## bare Ru(0001) surface, surface Ru atom (bonded to H and 9 Ru; level with the adsorbate-free surface's top heavy atom) beside reacted SiMe3(OEt) (split into C4H11OSi (on Ru) and CH3 (on Ru)), surface concentration Γ = 0.99 nm⁻²
r2SCAN ΔSCF on r2SCAN+rVV10 geometries results
remark: its lab check passed, but had no case like this; other products may be lower
Ru 3d5/2 BE (vs. E_F, one-point calibration to experiment): 279.69 eV
Ru 3d5/2 binding energy shift relative to the substrate peak: -0.30 eV
Ru 3d5/2 XPS shift due to initial-state effects, measured from the substrate's own peak: -0.25 eV
final-state (screening) contribution to the Ru 3d5/2 binding energy shift from the substrate line: -0.05 eV

## reaction MoCp(CO)2(NO)* → Mo(cyclo[CCHCHCHCH])(CO)2(NO)* + H* on Mo(110) precovered with 1.1 (Cp) per nm², cell cross-section 1.75 nm^2
RPBE//rev-vdW-DF2 results
remark: it may split as it lands; the barrier may be too high, as the path starts above the reactants' lowest state
E_TS − E_IS, with the adsorbed reactant as initial state: 2.42 eV

## cubic Al (Fm-3m), vacancy-assisted diffusion of substitutional Ag on Al sites, path: the lowest for long-range travel
DFT-r2SCAN results
remark: the same calculation in PBEsol missed its lab check
lowest principal value of the migration dipole tensor, P_saddle − ⟨P_ground⟩ with the ground state averaged over its orientations (positive when it dilates the lattice): 0.4 eV
ΔP_2 (ΔP_1 ≤ ΔP_2 ≤ ΔP_3), principal values of the saddle-point elastic dipole minus the orientation-averaged ground-state dipole, positive = expansive: 0.6 eV
max. principal value of the migration dipole tensor, transition state minus orientational average of the ground state (> 0 for expansion): 5.5 eV

## CH2CHCH2 adsorbed on Ni/Si-terminated NiSi(111)
rev-vdW-DF2 results
net charge of the adsorbed species by Bader analysis: -1.73 e
work function change upon adsorption at one adsorbate per 1.16 nm²: -0.40 eV
largest harmonic frequency of the adsorbed species: 2984 cm-1

## low-density a-InGaZnO4 model with ρ = 4.75 g·cm⁻³, O atom (bonded to 1 Ga and 2 Zn; 2.62 Å from the defect) at an O vacancy (charge +2; the missing O was bonded to 2 In and 2 Zn; nearest metals Zn at 1.9 Å, Zn at 2.3 Å, In at 2.3 Å, In at 3.0 Å and Zn at 3.3 Å)
DFT-r2SCAN results
remark: such values missed their lab check; a learned potential made the glass; the structure isn't a minimum in HSE06; includes a lasting rearrangement of the glass
C_Q(¹⁷O): 5.55 MHz
η (EFG): 0.88

## wurtzite GaN (P63mc), P on N's site next to a vacancy of N, charge 0, spin 1/2, about Cs symmetry, nucleus: N with 4 Ga at 1.93 to 1.97 Å, 4.69 Å from the atom with the most spin
r2SCAN on HSE06 geometries results
quadrupolar coupling constant C_Q for nitrogen-14: -0.15 MHz
net spin within the atom's Voronoi cell: 0.081 electrons

## H-atom loss on electron ionization of gaseous LaHCl2 (products: LaCl2⁺ + H + 2 e⁻)
r2SCAN-D4//ωB97X-D3(BJ) results
remark: not checked against measurements
thermochemical threshold at 0 K: 8.73 eV

## CO(ads) → C(ads) + O(ads) over Si-terminated Mo5Si3 (110)
optB88-vdW//rev-vdW-DF2 results
remark: the same calculation in rev-vdW-DF2 missed its lab check; the surface itself rearranges; a much lower path may exist
E_TS − E_IS, with the adsorbed reactant as initial state: 1.98 eV
transition-state energy relative to the gas-phase reactant: 0.37 eV

## hexagonal ZrB2 (P6/mmm), AlB2-type, (0001)[2-1-10] shear, other stress components relaxed
RPBE results
remark: not checked against measurements; in r2SCAN an instability sets in before the peak
engineering shear strain γ at the ideal shear strength: 28 %

## α-cristobalite SiO2(101) at a single-silanol coverage of 4.9 groups/nm², etch step (*NH)(*O)2SiF + H2O(g) → (*NH)(*O)SiF(OH) + *OH (H2O breaking the Si-O back bond; NH in place of one of the site's O neighbours), supercell cross-section 1.63 nm²
r2SCAN+rVV10 results
Si-O distance at the transition state (a bond that the reaction forms): 1.76 Å
O-H distance at the transition state (a bond that the reaction forms): 1.33 Å
scissile O–H bond length in the transition structure: 1.12 Å
scissile Si–O bond length in the transition structure: 2.09 Å
lower limit on the imaginary-mode frequency ν_i at the saddle point: 715 cm-1

## a shorted capacitor of wurtzite AlN (0001) between Cu(111) electrodes, 8 cation planes thick, fcc Cu strained to fit the film, abrupt single-domain model, at the interface that the polarization points away from
r2SCAN+rVV10 results
remark: not checked against measurements
interface distance d from the film's terminal cations to the electrode's first atomic layer: 2.47 Å
vertical buckling in the electrode's terminating layer at the interface: 0.20 Å
net charge of the nearer electrode half by Bader partitioning, normalised to interface area: 3.43 e/nm²
average Bader charge of the film's outermost N atoms: -2.13 e
maximum height of the film's N atoms above its outermost cation plane: 0.63 Å

## Fe_Li defect at the (11-20) 180° domain wall in R3c LiNbO3, Y-wall, charge state +2, defect site (0.25, 0.25, 0.25) in rhombohedral coordinates of the non-polar reference structure, 82 Å² wall area per defect
r2SCAN on r2SCAN+rVV10 geometries results
remark: not checked against measurements; uncorrected for its images' field, which can attract the wall
E_b to the domain wall (positive if attractive): 0.039 eV
abs(ΔE) between the two domains: 0.000 eV

## Be/Si co-substituted AlN in the layered hexagonal phase, kept flat, with cation-site fractions of 12.5% and 12.5%, respectively, cell and ions relaxed to zero stress, single Al36Be6Si6N48 SQS cell
HSE06 on r2SCAN+rVV10 geometries results
remark: this method missed its lab check
computed bandgap energy (counting any defect levels): 4.19 eV

## gaseous Zr(NH2)2, name: diamidozirconium
B2GP-PLYP-D3(BJ)//ωB97X-D3(BJ) results
remark: not checked against measurements; a ground state's spin is unsure; not a one-electron transition, so may not be a spectrum's first strong band
vertical ionization energy: 6.09 eV

## gas-phase dissociative electron attachment e⁻ + BCl2(dmae) → BCl2 + dmae⁻, dmae: 2-dimethylaminoethoxo
ωB97M-V//ωB97X-D3(BJ) results
remark: not checked against measurements
thermochemical threshold at 0 K: 4.71 eV

## hydroxylated (-111) face of monoclinic-phase HfO2 bearing 2.3 terminal and 2.3 bridging OH groups per square nanometer, Hf atom (in C2H7HfNO; bonded to O and N, and to 3 O of the surface) of the adsorbed product of the step (O)2Hf(NMe2)2* + H2O → (O)2Hf(NMe2)(OH)* + HNMe2 (earlier: Hf(NMe2)4 binds at O-H and loses NMe2 as HNMe2, then the grafted group loses NMe2 as HNMe2 to another O-H), surface concentration Γ = 0.76 nm⁻²
PBEsol ΔSCF on r2SCAN+rVV10 geometries results
remark: not checked against measurements; the product may have lower forms; less sure for a transition metal in a compound
Hf 4f7/2 binding energy shift relative to Hf bonded to 4 N in gas-phase Hf(NMe2)4: 0.71 eV

## amorphous In-Ga oxide (In:Ga = 3:1), In atom (bonded to 6 O; to 5 O without the defect; 2.84 Å from the defect) at interstitial H (charge +1; as a hydroxyl; nearest metals In at 2.7 Å, In at 2.8 Å, In at 2.8 Å, Ga at 3.0 Å and In at 3.2 Å)
HSE06 on r2SCAN geometries results
remark: such values missed their lab check, which had only other elements; a learned potential made the glass; includes a lasting rearrangement of the glass
C_Q (e²qQ/h) of ¹¹⁵In: 202 MHz

## (0001) facet of LaF3, reaction La* + F* + Hdmae(g) → La(dmae)* + HF(g) (dmae = 2-dimethylaminoethoxide) at a top La atom (originally bonded to 9 F), 1.33 nm^2 surface supercell
RPBE//r2SCAN+rVV10 results
remark: not checked against measurements
reaction energy for uptake of the ligand: 0.79 eV

## rock-salt TiN, S_N center
RPBE results
remark: not checked against measurements
defect relaxation volume: 11.7 Å³
dE_f/dε for biaxial strain in the (001) plane, tension positive: -295 meV/%
formation energy change per unit tensile strain under [100] uniaxial stress: -120 meV/%

## amorphous oxide with a metal composition of In:Ga:Zn = 2:1:1, 18 Ga atoms, no defects, quench #5
DFT-r2SCAN results
remark: such values missed their lab check; a learned potential made the glass
all-site mean magnitude of C_Q (eQV_zz/h) for ⁷¹Ga: 15.9 MHz
site-averaged magnitude of the ⁷¹Ga NMR quadrupolar coupling C_Q (17 sites with 4 O in the first coordination shell): 16.3 MHz

## the gas-phase reaction AsPhCl2 → AsCl2 + Ph
a collision-limit estimate on PBE0-D3(BJ) results
remark: not checked against measurements
upper limit of log10 k∞ (k∞ in s⁻¹) at 200 °C: -13.1
upper limit of log10 k∞ (k∞ in s⁻¹) at 300 °C: -7.4
upper limit of log10 k∞ (k∞ in s⁻¹) at 400 °C: -3.5

## ferroelectric LiNbO3 (R3c), Ti_Nb center
G0W0 from r2SCAN + r2SCAN relaxation energies results
remark: less sure for a partly filled d or f shell; the host's gap is unsure; not converged with the cell's size; not checked against measurements
(2+/3+) CTL above the VBM: 1.24 eV

## cubic perovskite CsAuCl3, cell and coordinates from the r²SCAN meta-GGA
r2SCAN + Boltzmann transport with a constant mean free path results
remark: not checked against measurements; without dispersion, so weakly bound layers or chains may lie too far apart
orbital contribution to the transverse MR ratio (3-axis avg., B·λ = 100 T·nm): 0.48 %
orbital contribution to the transverse MR ratio (3-axis avg., B·λ = 1000 T·nm): 22 %
longitudinal orbital magnetoresistance Δρ/ρ at Bℓ = 100 T nm, averaged over three axes: 0.17 %
longitudinal orbital magnetoresistance Δρ/ρ at Bℓ = 1000 T nm, averaged over three axes: 2.9 %

## pristine Pt(111), one impact of a neutral 6.8 eV Xe atom, incidence angle 45° from the surface normal, impact parameters 1.59 and 1.69 Å to two top-layer Pt atoms, slab at 0 K, depth measured from the topmost host atom, positive inward
r2SCAN molecular dynamics results
remark: one trajectory, not a mean
instantaneous projectile kinetic energy (t = 1.3 fs): 6.87 eV
instantaneous projectile kinetic energy (t = 24 fs): 6.90 eV
instantaneous projectile kinetic energy (t = 44.4 fs): 6.90 eV
instantaneous projectile kinetic energy (t = 64.9 fs): 6.74 eV
instantaneous projectile kinetic energy (t = 85.8 fs): 6.16 eV
instantaneous projectile kinetic energy (t = 108.6 fs): 4.38 eV

## reaction Al(C2H5)* → Al* + C2H5* on Al/Sc-terminated Al3Sc(111) precovered with 13.8 Al per nm², cell cross-section 1.16 nm^2
optB88-vdW//rev-vdW-DF2 results
remark: the same calculation in rev-vdW-DF2 missed its lab check on clean surfaces' barriers; the saddle has no imaginary mode on a rigid slab
E_TS − E_IS, with the adsorbed reactant as initial state: 0.77 eV
reverse reaction barrier with respect to separately adsorbed products: 0.44 eV
ΔΔE_TS (covered − clean, each vs. gas phase): -0.15 eV

## a regular Si-O bond near the interface of amorphous SiO2 on amorphous InGaZnO4 (model 2), 2.1 Å into the amorphous SiO2 from interface 1, total charge 0, reaction: Si-O + a free H atom → Si• + H-O
DFT-HSE06 results
remark: one path at one site in one model; an end point may not be fully relaxed; a higher saddle may be missing; more than one step, with one saddle converged; the path dips below its end; not checked against measurements
reverse activation energy: 0.52 eV

## gas-phase reaction WHF5 → WF4 + HF
PBE0-D3(BJ) results
remark: not checked against measurements
ΔH‡ (298 K), one step: 144.2 kJ mol⁻¹
entropy of activation at 298 K and 1 bar (one step): 10 J/(mol K)

## otherwise H-covered Ge(110), band of the bend of SiH bonded to two Cl and Ge (the higher in wavenumber of 2 such; one mode per cell) at the reacting site after the step SiH2Cl2(g) → SiHCl2* + H* (at two bonded surface atoms (bare Ge and bare Ge)), 1.4 nm² cell
r2SCAN+rVV10 results
remark: the product may have lower forms
wave number (harmonic): 790 cm-1
harmonic band position after H → D exchange: 584 cm-1

## gaseous MnH(CO), name: carbonylhydridomanganese
binary-encounter-Bethe (BEB) theory on Hartree-Fock orbitals with an ωB97M-V threshold results
remark: not checked against measurements; Hartree-Fock's electronic state may differ from DFT's
σ_ion (total, electron impact, 50 eV): 6.12 Å²
σ_ion (total, electron impact, 70 eV): 6.54 Å²
σ_ion (total, electron impact, 100 eV): 6.52 Å²
σ_ion (total, electron impact, 200 eV): 5.50 Å²
σ_ion (total, electron impact, 500 eV): 3.46 Å²
σ_ion (total, electron impact, 1000 eV): 2.17 Å²

## Y/Ta-codoped ZrO2 in the antipolar Pbca phase, 6.25 cation% Y and 6.25 cation% Ta, in-plane cell vectors of the polar phase's (001) plane scaled by 0% biaxial strain, own orientation of lowest energy, one special quasi-random Zr28Y2Ta2O64 cell
r2SCAN+rVV10 results
effective coordination number around Y: 6.9
mean bond length at Y sites: 2.265 Å
effective coordination number around Zr: 6.8
mean bond length at Zr sites: 2.149 Å
effective coordination number around Ta: 6.8
mean bond length at Ta sites: 2.053 Å

## isolated Na⁰–Ga⁰ atom pair, lowest-energy electronic solution found, vs. two non-interacting atoms
scalar-relativistic Hartree-Fock results
remark: not checked against measurements
energy relative to the separated atoms at R = 1 Å: 55.77 eV
energy relative to the separated atoms at R = 1.1 Å: 35.71 eV
energy relative to the separated atoms at R = 1.2 Å: 23.79 eV
energy relative to the separated atoms at R = 1.3 Å: 16.46 eV
energy relative to the separated atoms at R = 1.4 Å: 11.76 eV
energy relative to the separated atoms at R = 1.5 Å: 8.605 eV

## reaction Ru(acac)2(CO)2* → Ru(acac)(CO)2* + acac* on Ru/Si-terminated CsCl-type RuSi(110), acac: acetylacetonate
rev-vdW-DF2 results
remark: this method missed its lab check; DFT didn't follow the whole path
E_TS − E_IS, with the adsorbed reactant as initial state: 0.79 eV
transition-state energy relative to the gas-phase reactant: -0.20 eV